NbWMo2 in F-43m, (110) surface, 9.0 Å film; LDA (remark: doubtful); DOS within ~0.2 eV of E_F: 0.747 states/eV per atom
Mg2Co3Ga, (10-10) slab, approximately 8 Å thick, indexed in the ordered unit cell, with Cu on the outermost Co sites; r²SCAN; DOS within ~0.2 eV of E_F: 0.544 states/eV per atom; spin polarisation of the electronic states near the Fermi level: -25.01 %; maximum atom-resolved spin moment: 1.708 μ_B
(110)-oriented L21 VRu2Ga surface, 8.4 Å thick; GGA-PBEsol; DOS within ~0.2 eV of E_F: 0.679 states/eV per atom
(100)-oriented YNiGe2 surface in Cmcm, orthorhombic, 10.1 Å thick; r²SCAN+rVV10; DOS within ~0.2 eV of E_F: 0.529 states/eV per atom
(100)-oriented Ti2Pd2Ag surface in P4/mbm, tetragonal, 11.1 Å thick; r²SCAN+D3(BJ)-ATM; DOS within ~0.2 eV of E_F: 1.156 states/eV per atom
PdCuGa in I4mm, tetragonal; BEEF-vdW; DOS within ~0.2 eV of E_F: 0.341 states/eV per atom; avg. Fermi velocity v_F: 9.210 10⁵ m/s
(100)-oriented Sc5SiSe4 surface in I4/m, tetragonal, 8.6 Å thick; HSE; DOS within ~0.2 eV of E_F: 0.388 states/eV per atom
MgPtPdGe in F-43m, (110) surface, 6.6 Å film; r²SCAN+rVV10 (remark: doubtful); DOS within ~0.2 eV of E_F: 0.482 states/eV per atom
(001)-oriented Au6CuAl2 surface in Fmmm, orthorhombic, 6.2 Å thick; r²SCAN (remark: doubtful); DOS within ~0.2 eV of E_F: 0.330 states/eV per atom
(11-20)-oriented YCu2As2 surface in P-3m1, trigonal, 6.0 Å thick; HSE; DOS within ~0.2 eV of E_F: 0.508 states/eV per atom
Y3Ru2Au in P4/mmm, tetragonal; LDA; DOS within ~0.2 eV of E_F: 0.532 states/eV per atom
(110)-oriented CoV surface in Pm-3m, cubic, 6.1 Å thick; r²SCAN (remark: doubtful); DOS within ~0.2 eV of E_F: 0.928 states/eV per atom; spin polarisation of the electronic states near the Fermi level: -19.51 %; maximum atom-resolved spin moment: 1.719 μ_B